Simulation summary

CrLi₃Sb₂ in I4̄2d, tetragonal was studied in PBE, where its magnetic moment equals 0.50 μB per atom. Within r2SCAN, Re₂La₅O₁₂ in Cmmm, orthorhombic is found to have a formation energy of -3.06 eV per atom. Cu₃LiBrCl₃ in R3m, rhombohedral was studied in r2SCAN+rVV10, where its density equals 4.00 g/cm³, its energy above competing phases equals 32 meV/atom and its cohesive energy equals 3.31 eV/atom. Ni₄Co₅Mg₃B₆ in P2, monoclinic was studied in r2SCAN, where its largest atomic moment equals 1.48 μB, its magnetisation equals 0.00 T, its size of the spin polarisation at Fermi level equals 0.0 % and its lead of parallel spins over the best other order equals -8 meV per magnetic atom. RbF in P6₃/mmc, hexagonal was studied in HSE06, where its calculated least direct gap equals 7.56 eV. As measured, RbF (rock salt, Fm-3m) has a band gap of 10.3 eV (mostly low-temperature values). Within PBE, AlCr(BO3)2 in R-3 is found to have a magnetic moment of 0.30 μB per atom. Within PBE, TaPtB in Cmcm is found to have a volume of 12.8 Å³ per atom. Within HSE06, Ba2FeSbO6 in Fm-3m is found to have a formation energy of -2.22 eV per atom.